Na2SnZrSe3S (Pm) by DFT-r2SCAN -> mean distance from Se to its 6 nearest neighbours 2.914 Å, mean distance from S to its 6 nearest neighbours 2.868 Å